monoclinic Al<sub>3</sub>BNP<sub>3</sub> (space group No. 8), +2% biaxial (010) strain at constant perpendicular cell length / PET-MAD-S 1.6 (machine-learned potential) / energy relative to the unstrained cell 10.19 meV/atom / mean in-plane stress, positive in tension 4.987 GPa
orthorhombic LiO<sub>2</sub>Cl (space group No. 63) / SevenNet-0 (machine-learned potential) (remark: doubtful: it relaxed to a cell whose proportions differ from the given one's by over 8%; without LO-TO splitting) / top optical phonon 786 cm⁻¹